wurtzite GaN (space group P63mc), Fe on Ga's site next to interstitial Be, charge +2, Cs symmetry, local vibrational mode: the 4th highest of 5, in a phonon gap by r2SCAN meta-GGA → share of the mode's kinetic energy (on an N 1.66 Å from the defect's Be) 0.38, share of the mode's kinetic energy (on an N 1.68 Å from the defect's Be, the higher in share of 2 such) 0.21, share of the mode's kinetic energy (on the defect's Be) 0.15, share of the mode's kinetic energy (on an N 1.68 Å from the defect's Be, the lower in share of 2 such) 0.07, share of the mode's kinetic energy (on a Ga 2.26 Å from the defect's Be) 0.06, share of the mode's kinetic energy (on a Ga 2.27 Å from the defect's Be) 0.03